First-principles data

When NiCuF5 (space group No. 71) is calculated with r2SCAN+U, the E(VB) − E(VB−1) in the spin channel of the valence-band maximum is 0.02 eV.

When GaIrNi (space group No. 12) is calculated with r2SCAN, the intraband plasma frequency is 4.62 eV, the RMS Fermi velocity is 4.99 ×10⁵ m/s, the ρλ is 13.2 ×10⁻¹⁶ Ω m², the ωp,min is 3.79 eV, the maximum plasma frequency is 5.22 eV and the resistivity–mean free path product along the best axis is 11.3 ×10⁻¹⁶ Ω m².

We ran r2SCAN+rVV10 on La8Sb3PTe4 (space group No. 166) and found that its average partial charge on lanthanum by Bader partitioning is 1.57 e, its average partial charge on antimony by Bader partitioning is -1.70 e, its average partial charge on phosphorus by Bader partitioning is -1.90 e and its average partial charge on tellurium by Bader partitioning is -1.38 e.

When Ga3CuMg3 (space group No. 12) is calculated with r2SCAN, the mean atomic volume is 18.2 Å³ per atom.

When CoNa4O4 (space group No. 2) is calculated with r2SCAN+U, the elastic tensor component C11 is 104 GPa, the elastic tensor component C12 is 36.6 GPa, the elastic tensor component C13 is 37.6 GPa, the elastic tensor component C22 is 101 GPa, the elastic tensor component C23 is 40.8 GPa and the elastic tensor component C33 is 94.6 GPa.

When Mn2YLaSi2C (space group No. 8) is calculated with r2SCAN (remark: metallic, and in good metals electrons carry most of the heat), the K/μ is 1.38, the compressional wave velocity is 5.73 km/s, the vt is 3.48 km/s, the average sound velocity is 3.85 km/s, the Debye temperature θD is 439 K and the theoretical minimum κL is 1.0 W/(m·K).

When InAuNb4C2 (space group No. 187) is calculated with r2SCAN, the first-neighbor distance r(Nb–C) is 2.18 Å, the first-neighbor distance r(Nb–Au) is 2.89 Å and the first-neighbor distance r(Nb–In) is 3.04 Å.

We ran r2SCAN on CoZrSi3 (space group No. 65) and found that its mean Bader basin volume V_Bader of Zr is 13.8 Å³, its mean Bader basin volume V_Bader of Co is 14.8 Å³ and its mean Bader basin volume V_Bader of Si is 15.2 Å³.

When NaCeO5P (space group No. 15) is calculated with r2SCAN, the energy separation between the two lowest conduction bands is 0.00 eV, the effective mass of a hole (m*h) is 2.7 m₀, the effective hole mass for density of states calculations is 7.3 m₀, the effective density of states at the valence band edge at room temperature is 4.9e+20 cm⁻³ and the energy spacing of the two uppermost valence bands is 0.21 eV.

When SrLaCu2 (space group R3m) is calculated with r2SCAN+rVV10, the logarithmic volume derivative of the magnetic moment is -2.09 and the bulk modulus under hydrostatic loading is 27.8 GPa.

When GaMnCo2 (space group No. 123) is calculated with r2SCAN, the reflectance at 450 nm is 55 %, the reflectance at 550 nm is 46 %, the reflectance at 633 nm is 48 % and the reflectance at 650 nm is 48 %.

When Cu3Ir (space group No. 166) is calculated with r2SCAN, the unscreened free-carrier plasma energy ħω_p is 6.71 eV, the lowest bare plasma energy over all polarisations is 5.80 eV, the plasmonic figure of merit −ε′/ε″ at 633 nm is 0.60, the fraction of incident sunlight absorbed by an opaque specimen is 29 %, the visible light transmission (VLT) through a 10 nm film is 22 % and the spectral width of the hyperbolic regime is 0.00 eV.